According to DFT-r2SCAN, Ba2RhZrO6 (Fm-3m) has a spin wave stiffness D of 658 meV Å² and an exchange stiffness coefficient of 1.9 pJ/m. According to DFT-r2SCAN, the 197Au Mössbauer spectrum of Au2Ag3Y4 (P-3m1) has a quadrupolar splitting for Au of 0.64 mm/s, an EFG Vzz (Au) of 6.08 ×10²¹ V/m² and an Au-site field-gradient asymmetry parameter of 0.00. According to r²SCAN+SOC, Zr4FePd (P4/mcc) has a Fe orbital magnetic moment (spin quantization axis along a) of 0.042 μB. According to r²SCAN+rVV10, BeS (110) on top of SiO2 (110) [I-42d] has a work per unit area to separate the interface into two free surfaces of 0.62 J/m^2 and a dipole-induced potential shift at the interface of -0.02 eV.